We ran r²SCAN on Se_I (site 2 of 3) in La₆Ge₃I₅ in P1̄ (1 out of 10) and found that its substitution energy is 0.00 eV.
When Pb_Ta in MoNb₂Ta₂P₅ in P6̄m2 (1 out of 6) is calculated with GGA-PBEsol, the substitution energy is 5.45 eV.
We ran r2SCAN+rVV10+SOC on Si substituting for Pb in beta-PbO in Pbcm (1 in 16) (remark: doubtful: it includes the strain energy of another functional's geometry) and found that its substitution energy is -1.27 eV.
We ran GGA-PBEsol on Si_P in TiSrP₂O₈ in C2/c (1 out of 8) and found that its substitution energy is 1.53 eV.
When Co_Pt in Pt₂YB in P3₂12 (1 out of 18) is calculated with LDA (remark: doubtful: it includes the strain energy of another functional's geometry), the substitution energy is 1.31 eV.
We ran r2SCAN+rVV10 on I_Te (site 1 of 3) in ordered MoVS₂.₅Te₁.₅ in P3m1 (1 out of 9) and found that its substitution energy is 0.40 eV.
When Se_Cl in Y₂H₂ClI₃ in P3m1 (1 out of 4) is calculated with SCAN+rVV10, the substitution energy is 2.95 eV.
When Ga substituting for Ti in TiCr2 in Fd-3m (1 in 8) is calculated with r²SCAN, the substitution energy is 0.61 eV.
When W_Mn in B2 MnNi in Pm3̄m (1 out of 16) is calculated with GGA-PBEsol, the substitution energy is 0.88 eV.
When Nb_V (next to 8 Pd and 4 V) in Pd₅V₃ in Cmmm (1 out of 12) is calculated with PET-OMat-S (machine-learned potential), the substitution energy is -0.02 eV.
When P_Si (next to 2 Ge and 2 Si) in GeSi₂ in P2/m (1 out of 16) is calculated with LDA (remark: doubtful: it includes the strain energy of another functional's geometry), the substitution energy is 0.21 eV.
When Mg substituting for Zn in BaZnPb in P63/mmc (1 in 8) is calculated with GGA-PBEsol, the substitution energy is -0.02 eV.
When Sc substituting for Hf (6-fold site) in Hf2Ir in Fd-3m (1 in 16) is calculated with r²SCAN, the substitution energy is 0.12 eV.
When Rh_In in hexagonal GaInO₃ (1 out of 6) is calculated with GGA-PBEsol, the substitution energy is 2.21 eV.
When In substituting for Si in Ge11Si in C2 (1 in 4) is calculated with GGA-PBEsol (remark: doubtful), the substitution energy is 0.51 eV.
We ran HSE06 on Y substituting for La in La2ZrO5 in Cmcm (1 in 8) and found that its substitution energy is -0.36 eV.
When Pt_Si in Y₅Si₃ in P6₃/mcm (1 out of 12) is calculated with r2SCAN+SOC, the substitution energy is -0.25 eV.
We ran HSE06 on Ga_Zn in silver tetraiodozincate (Ag₂ZnI₄) in Pmn2₁ (1 out of 4) and found that its substitution energy is 1.37 eV.
We ran HSE06 on Fe substituting for Co in ScCoAl5 in P4/mmm (1 in 4) and found that its substitution energy is 1.37 eV.
We ran HSE06 on As_Sb in Al₃Ti₁₀Sb₃ in P6̄2m (1 out of 6) and found that its substitution energy is -1.04 eV.
When In_Ga in GaRh₇ in Fm3̄m (1 out of 4) is calculated with r2SCAN+SOC, the substitution energy is 0.58 eV.
We ran AM05 on Lu_Y in YLa₄Mg₃ in P4/mmm (1 out of 4) (remark: doubtful: it includes the strain energy of another functional's geometry) and found that its substitution energy is 0.07 eV.
We ran optPBE-vdW on Fe_Al in gamma-titanium aluminide in P4/mmm (1 out of 16) and found that its substitution energy is 0.61 eV.
When V substituting for Ti in TiNi2ZnAl4 in I4/mmm (1 in 4) is calculated with r2SCAN+SOC (remark: doubtful: it includes the strain energy of another functional's geometry), the substitution energy is 0.53 eV.
When Mn_Cu in W₂CuYO₈ in P2/c (1 out of 4) is calculated with HSE06 (remark: doubtful: it includes the strain energy of another functional's geometry), the substitution energy is -1.31 eV.
We ran PET-MAD-S 1.6 (machine-learned potential) on Hf_Ti (14-fold site) in Ti₅Si₄ in P4₁2₁2 (1 out of 20) and found that its substitution energy is 0.48 eV.
When Hg_Tl (site 1 of 2) in TlRbBr₃ in R3̄ (1 out of 6) is calculated with r²SCAN (remark: doubtful), the substitution energy is 1.07 eV.
We ran BEEF-vdW on La_Mg in ordered Mg₀.₄Cd₀.₂Zn₀.₄O in I4̄m2 (1 out of 10) (remark: doubtful: it includes the strain energy of another functional's geometry) and found that its substitution energy is -0.85 eV.
When Sb substituting for Ge in Si7C5Ge2 in Imm2 (1 in 4) is calculated with PET-MAD-S 1.6 (machine-learned potential), the substitution energy is 1.42 eV.
We ran HSE06 on Ni substituting for Cu in orthorhombic CuGeO3 in Pmma (1 in 6) (remark: not the ground state; doubtful: it includes the strain energy of another functional's geometry) and found that its substitution energy is -1.14 eV.
We ran GGA-PBEsol on Er_Nb in indium niobate (InNbO₄) in P2/c (1 out of 4) and found that its substitution energy is 3.17 eV.
When Pb_Sb in VTi₆Sb₂ in P6̄2m (1 out of 6) is calculated with r2SCAN+rVV10, the substitution energy is 1.25 eV.